Ba$_2$SrMg intermetallic (space group P4mm), (110) face, 15.0 Å film
functional: GGA-PBEsol
surface energy: 0.40 J/m2

AgAuAl$_2$STe$_3$ (space group P1)
functional: vdW-DF-cx
remark: doubtful: it includes the strain energy of another functional's geometry
energy of mixing from Ag2Al2STe3 and Au2Al2STe3 in the P1 structure: 19.64 meV/atom